Simulation summary

## IrF6 adsorbed on Ir(211) precovered with 11.0 F per nm², 1.09 nm² cell
RPBE//rev-vdW-DF2 results
remark: a rough estimate, and no saddle; the path's top lies elsewhere
energy to press the molecule through the layer, relative to the gas: 0.66 eV

## H₂ on CO/Mo(110) at a precoverage of 12.5 CO/nm², 1.12 nm² surface supercell
r2SCAN+rVV10//rev-vdW-DF2 results
remark: a rough estimate, and no saddle
energy to press the molecule through the layer, relative to the gas: 1.10 eV

## SiH3CH3 adsorbed on Ru/Si-terminated CsCl-type RuSi(110) precovered with 8.2 CH3 per nm², 0.97 nm² surface supercell
optB88-vdW//rev-vdW-DF2 results
remark: a rough estimate, and no saddle; the path's top lies elsewhere
energy to press the molecule through the layer, relative to the gas: 0.26 eV

## WO2Cl2 adsorbed on Si-terminated tetragonal WSi2(112) precovered with 5.6 I per nm², 1.24 nm² cell
r2SCAN+rVV10//rev-vdW-DF2 results
remark: may include a further rebuilding of the surface; a rough estimate, and no saddle; the path's top lies elsewhere
energy to press the molecule through the layer, relative to the gas: 0.39 eV

## Pt(CH₂CHCH₂)₂ adsorbed on Si-terminated PtSi(011) (b < a < c) precovered with 5.7 I nm⁻², 1.58 nm² surface supercell
RPBE//rev-vdW-DF2 results
remark: a rough estimate, and no saddle
energy to press the molecule through the layer, relative to the gas: 2.94 eV